First-principles data

| Compound | Space group | Method | Remark | Hole eff. mass (directional harmonic avg.) [mₑ] |
|---|---|---|---|---|
| Sn2Bi2STe4 | R3m | LDA | doubtful: the gap is so narrow that the bands may be inverted | 0.379 |